{"compound": "Langmuir–Hinshelwood step H₂O* + I* → HI* + OH* on the Ni-terminated (100) face of δ-Ni₂Si (lattice parameters b < a < c)", "method": "RPBE//rev-vdW-DF2", "E_a relative to separately adsorbed reactants [eV]": 1.38}
{"compound": "β-Si₃N₄", "system": "tin incorporated on the silicon sublattice, 1E20 defects/cm3 of charge -2, Sn shifted off its lattice site (interstitial-like, adjacent vacancy), phonon scattering by carriers not included", "method": "PBEsol (partly with r²SCAN force constants) + T-matrix and Boltzmann transport", "remark": "the same calculation in r2SCAN missed its lab check on dopants that give free carriers; the defect's scattering is probably a little low; this method makes the pure crystal's conductivity far too high", "mode-averaged phonon-defect scattering rate at ν = 2 THz [ns⁻¹]": 5.6, "mode-averaged phonon-defect scattering rate at ν = 3 THz [ns⁻¹]": 330, "mode-averaged phonon-defect scattering rate at ν = 4 THz [ns⁻¹]": 72, "mode-averaged phonon-defect scattering rate at ν = 6 THz [ns⁻¹]": 160, "mode-averaged phonon-defect scattering rate at ν = 8 THz [ns⁻¹]": 210, "mode-averaged phonon-defect scattering rate at ν = 12 THz [ns⁻¹]": 160}
{"compound": "wurtzite ZnO", "space_group": "P63mc", "system": "interstitial O, charge 0, C1 but nearly Cs symmetry", "method": "DFT-r2SCAN", "bond length r(O–O) in the defect center [Å]": 1.468, "net integrated spin magnetization [Bohr magnetons]": 0}
{"compound": "pristine Rh(111)", "system": "O atom (bonded to 3 Rh of the surface) of reacted N2O (split into N2 (on Rh) and O (on Rh)), adsorbed at a surface density of 1.01 × 10¹⁴ per cm²", "method": "PBEsol ΔSCF on r²SCAN+rVV10 geometries", "remark": "other products may be lower", "O 1s core-level binding energy relative to E_F (calibrated against one experimental peak) [eV]": 530.15}
{"compound": "P + As system (two neutral atoms in free space)", "system": "lowest-energy spin-unrestricted solution found", "method": "scalar-relativistic r²SCAN", "mean-square total spin ⟨S²⟩ at a distance of 0.2 Å": 2.00, "mean-square total spin ⟨S²⟩ at a distance of 0.25 Å": 6.01, "mean-square total spin ⟨S²⟩ at a distance of 0.3 Å": 2.01, "mean-square total spin ⟨S²⟩ at a distance of 0.35 Å": 2.01, "mean-square total spin ⟨S²⟩ at a distance of 0.4 Å": 2.01, "mean-square total spin ⟨S²⟩ at a distance of 0.45 Å": 2.01}
{"compound": "gas-phase reaction NiCl2(PH3) → NiCl2 + PH3", "method": "PBE0-D3(BJ)", "remark": "a ground state's spin is unsure", "reactant Ni-P distance to the leaving group [Å]": 2.315, "sum of Wiberg-Mayer bond orders to the leaving ligand": 0.44, "relaxed bond force constant k_relaxed for the bond that dissociates [N/m]": 87, "QTAIM charge of the leaving ligand in the reactant [e]": 0.24, "bond snapping energy (electronic, unrelaxed fragments) [kJ mol⁻¹]": 110}
{"compound": "C", "space_group": "Fd3̄m, no. 227", "system": "erbium substitutional", "method": "DFT-r2SCAN", "closest erbium–carbon distance, charge state -1 [Å]": 1.94, "Er off-site displacement, q = -1 [Å]": 0.11}
{"compound": "a-In-Ga-Zn-O with an In:Ga:Zn atomic ratio of 1:2:1", "method": "DD-PBE0", "remark": "a learned potential made the glass; larger cells give narrower gaps", "calculated energy gap including band-tail states [eV]": 3.80}
{"compound": "the reaction CH3NH2* → CH2NH2* + H* on Al-terminated Al3Ta(110)", "method": "r²SCAN+rVV10//rev-vdW-DF2", "remark": "the same calculation in rev-vdW-DF2 missed its lab check", "forward barrier E_a,fwd, referenced to the adsorbed reactant [eV]": 1.67, "E_a,app (from the gas-phase reactant) [eV]": 0.48}
{"compound": "RuAl", "space_group": "Pm3̄m, no. 221", "system": "randomly located oxygen interstitial defects (O_i), defect-to-lattice-site ratio 2.8:100", "method": "DFT-PBEsol", "typical nearest-neighbour O–O separation [Å]": 5.46, "typical nearest-neighbor distance from O to Al [Å]": 1.82, "typical nearest-neighbor distance from O to Ru [Å]": 2.14, "typical nearest-neighbour Al–Al separation [Å]": 2.95, "typical nearest-neighbor distance from Al to Ru [Å]": 2.56, "typical nearest-neighbour Ru–Ru separation [Å]": 2.95}
{"compound": "V₂AlC", "space_group": "P6₃/mmc, no. 194", "system": "vacancy-mediated copper diffusion, replacing aluminum, with an aluminum-site vacancy as its partner", "method": "DFT-r2SCAN", "remark": "not checked against measurements", "vacancy–solute binding energy, positive for attraction [eV]": -0.11}
{"compound": "Pca2_1 Hf₀.₅Zr₀.₅O₂:(Al,Ce) with 12.5% Al and 6.25% Ce on the cation sublattice and 3.12% charge-compensating V_O on the O sublattice", "system": "stress-free, single Hf₁₃Zr₁₃Al₄Ce₂O₆₂ special quasirandom structure, collective polarization reversal through the Pbcm intermediate with oxygen crossing the cation planes", "method": "DFT (LDA)", "remark": "not checked against measurements", "energy barrier to polarisation reversal, ΔE_b [meV per formula unit]": 153.0, "relative energy of the reversed state (initial state = 0, dopants not redistributed) [meV per formula unit]": 1.6, "half the switched polarization along c [μC/cm²]": 84.9}
{"compound": "dissociative electron attachment to gas-phase Al(NCO)₃ producing Al(NCO)₂⁻ and NCO", "method": "B2GP-PLYP-D3(BJ)//ωB97X-D3(BJ)", "remark": "not checked against measurements", "thermochemical threshold at 0 K [eV]": 3.10}
{"compound": "RhSi", "space_group": "P2₁3, no. 198", "system": "nitrogen at an interstitial site", "method": "RPBE + defect scattering theory", "remark": "not checked against measurements; only the initial slope, as a whole at.% may add far less; may not be converged with the cell's size", "dρ_0/dc (c → 0) [μΩ cm per at.%]": 405}
{"compound": "monoclinic Ga₂O₃", "system": "magnesium at an interstitial site, in the lowest-energy configuration along its migration path", "method": "DFT-HSE06", "remark": "a rival form or path lies close; not checked against measurements", "lowest of the three principal elastic dipole components, charge +2, Fermi level pinned to the VBM (positive = lattice dilation) [eV]": 13.2, "second-largest principal value of the elastic dipole tensor P_ij at q = +2 with the Fermi level at the valence band edge (positive sign for expansion) [eV]": 19.2, "largest elastic dipole eigenvalue at charge +2, Fermi energy at the valence-band maximum (positive if the lattice expands) [eV]": 21.0}
{"compound": "decomposition of surface-bound Mo((CH₃)₃CN)(N(CH₃)₂) to adsorbed Mo(N(CH₃)₂) and (CH₃)₃CN fragments on the molybdenum (111) surface", "method": "r²SCAN+rVV10//rev-vdW-DF2", "remark": "the same calculation in rev-vdW-DF2 missed its lab check", "forward barrier E_a,fwd, referenced to the adsorbed reactant [eV]": 1.34}
{"compound": "NH adsorbed on Co/Si-terminated CoSi2(110)", "method": "RPBE//rev-vdW-DF2", "remark": "the same calculation in rev-vdW-DF2 missed its lab check", "formation energy relative to NH₃(g) and H₂(g) [eV]": -0.26}
{"compound": "SiC adsorbed on the Co/Si-terminated CoSi(100) surface", "method": "rev-vdW-DF2", "remark": "this method missed its lab check", "E_form (ref. CH₄(g), SiH₄(g), H₂(g)) [eV]": 1.62}
{"compound": "gaseous SOBr2", "system": "name: thionyl bromide", "method": "ωB97X-D3(BJ)", "Hirshfeld charge of the sulfur atom [e]": 0.37, "Hirshfeld charge of the oxygen atom [e]": -0.26, "Hirshfeld partial charge on each bromine atom [e]": -0.06}
{"compound": "aqueous [Cd(HO2)3(H2O)2]⁻", "system": "distorted trigonal bipyramidal, singlet, ligand bound by 3 O, protonated at O ×3; ligand, in any protonation state: peroxide", "method": "B3LYP-D4/C-PCM with no outer waters", "highest harmonic frequency [cm⁻¹]": 3805}
{"compound": "twin boundary on the (311) plane in C11b WSi₂", "method": "DFT-r2SCAN", "distance from the center of the largest interstitial hole to the nearest nucleus [Å]": 2.20}
{"compound": "H atom transfer from adsorbed CH₂OH to the Si-terminated TaSi₂(101̄2) surface, leaving CHOH*", "method": "RPBE//rev-vdW-DF2", "remark": "not checked against measurements; the surface itself rearranges", "reaction energy with each species adsorbed separately [eV]": 0.57}
{"compound": "alpha-quartz SiO₂", "space_group": "P3₂21, no. 154", "system": "germanium incorporated on the silicon sublattice, charge 0, atom: O with 1 Si at 1.62 Å and 1 Ge at 1.73 Å, 1.7 Å from the defect", "method": "HSE06 ΔSCF on r²SCAN geometries", "remark": "such values missed their lab check", "ΔE_B(O 1s) relative to the perfect crystal [eV]": -0.15}
{"compound": "SiCl₄ adsorbed on AlN(101̄0), with one F on each top Al and one H on each top N", "system": "molecularly adsorbed at 1.08 per nm²", "method": "r²SCAN+rVV10", "net atoms-in-molecules (Bader) charge on the adsorbate [e]": 0.03, "vacuum-level change caused by the adsorbate [eV]": -0.31}